Computed values

crystal & case & theory & remark & result \\
\hline
non-crystalline InGaZnO$_{4}$ & O atom (bonded to 1 In, 1 Ga and 2 Zn; to 1 In, 1 Ga and 1 Zn without the defect; 3.07 Å from the defect) at interstitial H (charge -1; as H on metal; nearest metals Ga at 1.7 Å, Zn at 1.7 Å, Ga at 3.0 Å, In at 3.3 Å and Ga at 3.4 Å) & LAK on r2SCAN geometries & such values missed their lab check; a learned potential made the glass; the structure isn't a minimum in HSE06; usually not the lowest form at this charge & oxygen-17 quadrupolar coupling C_Q -3.02 MHz \\
second transition state in the aqueous cleavage of the Ge-O bond of GeF3-OSiH3 (a cluster model of SiGe's oxide) by HF with H3O⁺ & 3 further explicit waters, etchant at 1 mol/L, its parts already together, associative path; at this point: Ge-O forms and H transfer & B3LYP-D4/C-PCM & - & internuclear distance of the scissile Ge–O bond to the leaving group 1.828 angstrom; magnitude of the imaginary wavenumber 36 1/cm; internuclear distance of the nascent Ge–O bond 2.976 angstrom; entering group–reaction centre–leaving group angle 75 degrees \\
peroxide O-O dimer (self-trapped holes, defect charge +2) in amorphous Ga-Zn-O (1:5 Ga:Zn) & location: within a few Å of O (VBM site), original bonds: Zn 1.91 Å, Zn 1.92 Å, Zn 2.06 Å, Zn 2.08 Å & HISS & a learned potential made the glass; not checked against measurements, and a related check on crystals missed; one site in one model & trap depth E$_{c}$ − E$_{t}$ (2+/0) 2.59 eV; trap level E$_{t}$ − E$_{v}$ (2+/0) 0.81 eV \\
reaction Ti(CH3CH(CH3)O)2* → Ti(CH3CH(CH3)O)* + CH3CH(CH3)O* on Al-terminated Al3Ti(110) & - & optB88-vdW//rev-vdW-DF2 & this method puts whole depositions too far uphill & reaction energy E$_{rxn}$, non-interacting separate adsorbates 0.80 eV \\
interstitial oxygen in amorphous gallium zinc oxide (Ga:Zn = 1:1) & at a site where it rests at charge 0 as a peroxide ion, with O bonded to Ga at 1.94 Å, Zn at 2.05 Å, Zn at 2.06 Å, and O bonded to Zn at 1.95 Å, Zn at 2.33 Å, Zn at 2.41 Å & DFT (r2SCAN) & a learned potential made the glass; not checked against measurements, and a related check on crystals missed; one site in one model & trap level E$_{t}$ − E$_{v}$ (0/2-) 0.27 eV \\
peroxide center from intrinsic hole trapping (q = +2) in amorphous indium-gallium-zinc oxide with a metal atom ratio of 10:1:1 & in the few-Å vicinity of a VBM O atom, initially threefold coordinated by In (2.04, 2.06, 2.11 Å) & hybrid DFT (HSE06) & a learned potential made the glass; not checked against measurements, and a related check on crystals missed; one site in one model & trap depth E$_{c}$ − E$_{t}$ (2+/0) 1.05 eV; trap level E$_{t}$ − E$_{v}$ (2+/0) 0.98 eV \\
amorphous WO3 with 4.1 OH per nm² (a model of tungsten's native oxide) & reaction BuSH → SBu* + H* (by S-H scission; BuSH = butanethiol), 1.46 nm² cell & r2SCAN+rVV10 & one patch of a glass that a learned potential made & product-state length of the newly formed H–O bond 0.97 angstrom; product-state length of the newly formed S–W bond 2.32 angstrom \\
first intermediate in the aqueous cleavage of the Si-F bond of Si(OH)2F-F by water & 3 further explicit waters, in pure water, associative path; at this point: adduct & ωB97M-V/SMD//B3LYP-D4 & - & Wiberg bond order (WBO) of the silicon–fluorine bond to the leaving group 0.59; net atomic charge of the silicon centre from intrinsic atomic orbitals 1.98 e; charge of the departing F atom in the intrinsic atomic orbital basis -0.60 e \\
free pair of neutral yttrium and rhodium atoms & lowest state found, classical two-body scattering using the repulsive portion of V(R), COM collision energy & scalar-relativistic PBE0 & not checked against measurements & momentum-transfer cross section at 100 eV 4.44 Å²; momentum-transfer cross section at 300 eV 2.99 Å²; momentum-transfer cross section at 1000 eV 1.74 Å²; momentum-transfer cross section at 3000 eV 0.914 Å² \\
gaseous TiCpCl⁺ & cation of: chloro(cyclopentadienyl)titanium & ωB97M-V//ωB97X-D3(BJ) & - & 2S+1 (ground state) 2 \\
polar orthorhombic (Pca21) Hf0.5Zr0.5O2 with La on 6.25% of the cation sites and compensating vacancies on 1.56% of the O sites & (111) film at -2% biaxial strain, one quasi-random Hf15Zr15La2O63 cell, lowest unconstrained path found for polarization reversal in 32 formula units & r2SCAN+rVV10 & not checked against measurements & polarisation switching barrier 39.4 meV per formula unit \\
the reaction cyclo[C(C)CCHCHCH]* → CCHCHCHCC* on Rh(111) & - & harmonic transition-state theory on RPBE//rev-vdW-DF2 & - & log10 of the forward rate constant in s⁻¹ at 200 °C 7.9; log10 of the forward rate constant in s⁻¹ at 300 °C 9.0; log10 of the forward rate constant in s⁻¹ at 400 °C 9.7; log₁₀ of the backward rate constant k$_{b}$ (s⁻¹) at 300 °C 3.0 \\
β-Si$_{3}$N$_{4}$ & substitutional zinc on the silicon site, q = -1, S = 1/2, approximate Cs symmetry & r2SCAN on HSE06 geometries & - & spin population summed over all N atoms 0.98 electrons; spin population summed over all Si atoms 0.01 electrons; spin population summed over all Zn atoms 0.01 electrons \\
isolated slab with 8 metal-atom layers built from bulk P21/c HfO$_{2}$ in the (001) orientation & H$_{2}$O adsorbed on both faces, 2 per 26 Å² on each & PBEsol on r2SCAN+rVV10 geometries & not checked against measurements & E$_{form}$ from bulk monoclinic P21/c and free molecular H$_{2}$O at 0 K -29.3 meV per cation \\
the gas-phase dissociation Ir(hfac)(CO)⁺ → Ir(CO)⁺ + hfac & hfac: hexafluoroacetylacetonato & ωB97M-V//ωB97X-D3(BJ) & not checked against measurements & dissociation energy at 0 K 3.87 eV \\
hydroxylated α-Al$_{2}$O$_{3}$(0001) with 15.3 × 10¹⁴ bridging OH cm⁻², after replacing 0.7 × 10¹⁴ OH cm⁻² by F & reaction OH(surface) + 1/2 F2(g) → F(surface) + 1/2 O2(g) + 1/2 H2(g), 1.37 nm² supercell & RPBE//r2SCAN+rVV10 & not checked against measurements & mean energy of reaction for building up this coverage from zero -1.16 eV \\